First-principles data

## a-InGaZnO (In:Ga:Zn = 1:3:6), Ga atom (with a share of the trapped electrons; neighbours O at 1.88, 1.88 and 1.93 Å; nearest metal Zn at 2.52 Å; 1.69 Å from the defect) at an O vacancy holding one H (charge -1; as H on metal; the missing O was bonded to 1 Ga and 3 Zn; nearest metals Zn at 1.5 Å, Ga at 1.7 Å, Zn at 2.0 Å, Zn at 2.3 Å and Ga at 3.4 Å)
r²SCAN results
remark: a learned potential made the glass; metals trap two of the electrons, and in HSE06 such forms are almost never as stable as charge +1
change in s-orbital occupation in the atomic sphere relative to the same atom in the defect-free structure: 0.08

## monoclinic ZrO2 in P21/c, La on Zr's site next to Nb on Zr's site, charge +1, spin 1/2, about C1 symmetry, nucleus: Zr with 7 O at 2.01 to 2.50 Å, 2.21 Å from the atom with the most spin
HSE results
remark: a lower, rearranged state exists; the isotropic part is numerically unsure by about 3 MHz; the isotropic part lacks core polarization
smallest-magnitude principal value of the ⁹¹Zr hyperfine tensor: 14.4 MHz
⁹¹Zr hyperfine interaction tensor eigenvalue of second-largest magnitude: 16.7 MHz
⁹¹Zr principal hyperfine coupling constant of largest magnitude: 18.1 MHz

## adsorbed oxygen atom on an iridium (211) surface already carrying 1.6 cyclopentadienyl ligands per square nanometer, 1.82 nm² cell
rev-vdW-DF2 results
sum of net atomic Bader charges over the adsorbate: -0.77 e
adsorption-induced work function change: 0.09 eV
harmonic ν_max of the adsorbate: 558 1/cm

## In-Ga-O in the amorphous phase (In:Ga at. ratio 1:1), In atom (bonded to 5 O; 3.31 Å from the defect) at an O vacancy holding two H (charge +2; as one H on metal and a hydroxyl; the missing O was bonded to 2 In and 2 Ga; nearest metals Ga at 2.0 Å, In at 2.3 Å, Ga at 2.3 Å, In at 3.0 Å and In at 3.3 Å)
r²SCAN results
remark: such values missed their lab check, which had only other elements; a learned potential made the glass
¹¹⁵In quadrupole coupling C_Q (eQV_zz/h): -141 MHz
EFG asymmetry parameter η: 0.57